Calculated properties

1. atomic I adsorbed on Ru(0001) precovered with 1.3 dmpd per nm², 1.59 nm² cell, dmpd: 2,4-dimethylpentadienyl: RPBE//rev-vdW-DF2 (remark: the same calculation in rev-vdW-DF2 missed its lab check on clean surfaces; the clean surface's cell may differ in width) change in adsorption energy from the clean surface (positive if weaker) 0.07 eV
2. H$_2$ on Br-precovered Mo(321) (7.2 Br/nm²), 1.11 nm² of surface per periodic cell: r2SCAN+rVV10//rev-vdW-DF2 (remark: the same calculation in rev-vdW-DF2 missed its lab check on clean surfaces; it may split as it lands) change in adsorption energy from the clean surface (positive if weaker) 0.23 eV
3. SiCl4 adsorbed on Si-terminated C54-TiSi2(111) precovered with 3.3 (Cp) per nm², 1.82 nm² of surface per periodic cell: r2SCAN+rVV10//rev-vdW-DF2 (remark: the same calculation in rev-vdW-DF2 missed its lab check on clean surfaces; the clean surface's cell may differ in width) change in adsorption energy from the clean surface (positive if weaker) -0.05 eV